With RPBE//rev-vdW-DF2, we obtain for iPr-amd adsorbed on Co(0001) (iPr-amd: N,N'-diisopropylacetamidinate) (remark: the same calculation in rev-vdW-DF2 missed its lab check) a formation energy (against CH4(g), NH3(g) and H2(g)) of 9.09 eV.
Calculations on Al(CH3)F adsorbed on RhAl(110) exposing both Al and Rh atoms with r²SCAN+rVV10//rev-vdW-DF2 (remark: the same calculation in rev-vdW-DF2 missed its lab check) yield a formation energy (against Al(s), CH4(g), HF(g) and H2(g)) of -2.60 eV.
Calculations on atomic Al adsorbed on Al/Ir-terminated IrAl(110) with r²SCAN+rVV10//rev-vdW-DF2 (remark: the same calculation in rev-vdW-DF2 missed its lab check) yield a formation energy (against Al(s)) of -0.91 eV.
With RPBE//rev-vdW-DF2, we obtain for Cp adsorbed on Sc/Si-terminated ScSi(010) (axes c < a < b) (remark: the same calculation in rev-vdW-DF2 missed its lab check) a formation energy (against CH4(g) and H2(g)) of 5.32 eV.
With RPBE//rev-vdW-DF2, we obtain for Mo/N-terminated β-Mo2N(001) with adsorbed NH2NH (remark: the same calculation in rev-vdW-DF2 missed its lab check) a formation energy (against NH3(g) and H2(g)) of 0.99 eV.
With HSE06, we obtain for substitutional N at the O site in amorphous InGaZnO4 quenched at 270 K/ps (at an O site originally bonded to Zn at 1.87 Å, Zn at 1.98 Å, In at 2.08 Å, In at 2.22 Å, Fermi level at the conduction band minimum, against ½N2 and ½O2) (remark: a learned potential made the glass; not checked against measurements, and a related check on crystals missed; one site in one model) a formation energy (charge -1) of 3.99 eV.
Calculations on N on O's site in amorphous In-Ga oxide (In:Ga = 1:1) (at an O site originally bonded to Ga at 1.89 Å, Ga at 1.92 Å, In at 2.16 Å, Ga at 2.20 Å, Fermi level at the conduction band minimum, against ½N2 and ½O2) with r2SCAN (remark: a learned potential made the glass; not checked against measurements, and a related check on crystals missed; one site in one model; includes a lasting rearrangement of the glass) yield a formation energy (charge +1) of 5.61 eV.
With optB88-vdW//rev-vdW-DF2, we obtain for adsorbed CH3O on Ni–Si-terminated NiSi(010) (lattice constants ordered b < a < c) (remark: the same calculation in rev-vdW-DF2 missed its lab check) a formation energy (against CH4(g), H2O(g) and H2(g)) of -0.28 eV.